DFT results

YSeBr (Pmmn) by derived from perturbation theory for the dielectric response (r2SCAN) → Δn (in-plane) 0.104
tetragonal MnFeIr4 (P4/mmm) by DFT (r2SCAN) → computed band gap Eg 0.00 eV
LiTl4GaO4 (I-4) by DFT (r2SCAN) → mass density 8.39 g cm⁻³, formation energy with respect to competing phases 112 meV atom⁻¹, cohesive energy Ec 3.58 eV per atom
trigonal Pd2CdIn2 (P-3m1), wavelength: 633, thickness: 10 by DFT-PBEsol → chroma √(a*² + b*²) 5, fraction of incident solar radiation absorbed by a flat surface 34 %, VLT of a 10 nm film 31 %, width of the spectral range with hyperbolic behavior 0.00 eV
VO2F (Cc) by hybrid DFT (HSE06) → computed direct band gap 3.50 eV
rhombohedral CuPtTe3 (R3m) by optB86b-vdW → ΔHf -0.21 eV per atom
orthorhombic Cu2HgSiS4 (Pmn21) by hybrid DFT (HSE06) → ΔHf -0.53 eV per atom
SbF3 (Aea2) by a switching path (energies and Berry phases in r2SCAN) → intrinsic coercive field 19.2 MV/cm
Li2HgB2 (P63/mmc) by r2SCAN+rVV10 → mass density 6.21 g cm⁻³, formation energy with respect to competing phases 92 meV atom⁻¹, cohesive energy Ec 3.53 eV per atom, density of states at the Fermi level 0.20 per eV per atom
cubic Rb2MnCl6 (Fm-3m) by r2SCAN+U+rVV10 → ΔHf -1.67 eV per atom
orthorhombic VSiB (Cmcm) by DFT-PBEsol → resistivity ρ at 300 K 11.8 μΩ·cm
cubic PdAl2 (Fm-3m) by DFT-PBEsol → magnetization M 0.00 Bohr magnetons per atom
tetragonal CsNaZrO3 (I4mm) by DFT (r2SCAN) → mass density 4.86 g cm⁻³, formation energy with respect to competing phases 77 meV atom⁻¹, cohesive energy Ec 5.32 eV per atom
PbLa2S4 (I-42d) by HSE06 with spin-orbit coupling → computed band gap Eg 2.54 eV
CsCrF7 (R3) by hybrid DFT (HSE06) → computed band gap Eg 2.93 eV
WFeSi (F-43m) by DFT (r2SCAN) → ΔHf -0.16 eV per atom
hexagonal Hf6RuAl2 (P-62m) by PET-MAD, Reuss's bound at 300 K (on a structure that the potential relaxed and DFT didn't) → MLIP-predicted bulk modulus (Reuss average) at 300 K 109 GPa
BaAu4 (Cmcm) by PBE, for its lowest face → surface energy 0.45 J m-2, work function 4.06 eV
1T-ZrTe2 by r2SCAN+D4 → width of the spectral range with hyperbolic behavior 0.00 eV, chroma √(a*² + b*²) 21, CIELAB L* 66, redness (a*) 13, b* 17, plasmonic figure of merit −ε′/ε″ at 633 nm 0.26
cubic TaRe (Pm-3m) by DFT (r2SCAN) → computed band gap Eg 0.00 eV
trigonal CsInW2O8 (P-3) by DFT (r2SCAN) → atomic volume 19.9 Å³ per atom
Rb2NaBiF6 (Fm-3m) by r2SCAN, of the electrons alone, at long wavelengths → refractive index 1.500, double refraction 0.000
tetragonal Zn2HfO(PO4)2 (I4cm) by DFT (r2SCAN) → atomic volume 13.1 Å³ per atom
tetragonal ThCo2B2C (I4/mmm) by DFT (r2SCAN) → mass density 9.46 g cm⁻³, formation energy with respect to competing phases 10 meV atom⁻¹, cohesive energy Ec 6.32 eV per atom, density of states at the Fermi level 0.21 per eV per atom
ZnWO2Cl4 (I-4m2) by r2SCAN+D4 → m*_DOS,e 0.75 m_0, smallest splitting between the lowest and next conduction bands near the conduction band minimum 1.12 eV, minimum directional electron effective mass 0.19 m_0, interband spacing to the next-higher band at the electron band edge 1.23 eV, m*_DOS,h 6.37 m_0, smallest separation ΔE_min to the next band for near-edge hole states 0.00 eV
Na2LiB3O6 (C2/c) by DFT (r2SCAN) → ΔHf -2.44 eV per atom
HfZrSe2S4 (Pm) by r2SCAN+rVV10, averaged at 300 K → mean hole effective mass mh* 1.61 m_0
monoclinic Lu5Ir2 (C2/c) by DFT (r2SCAN) → signed spin polarisation of the current (majority +, minority −) 0.0 %, minimum plasma energy ħω_p over all directions 1.45 eV, maximum plasma frequency over all directions 1.99 eV, electron mean free path–resistivity product λρ_0 33.5 10⁻¹⁶ Ω m², resistivity–mean free path product along the most favorable axis 28.9 10⁻¹⁶ Ω m², ρ0λ along the worst transport axis 46.8 10⁻¹⁶ Ω m²
PdAs2 (P-1) by r2SCAN+rVV10 → ΔHf -0.24 eV per atom
orthorhombic LiSc2O3 (Cmmm) by r2SCAN, from the optical spectrum → intraband plasma frequency 4.58 eV
α-BiI (C2/m) by r2SCAN+rVV10, averaged at 300 K → mean hole effective mass mh* 0.70 m_0
Pa3Mo (Fm-3m) by DFT (r2SCAN) → mass density 14.83 g cm⁻³, formation energy with respect to competing phases 283 meV atom⁻¹, cohesive energy Ec 5.91 eV per atom, density of states at the Fermi level 2.83 per eV per atom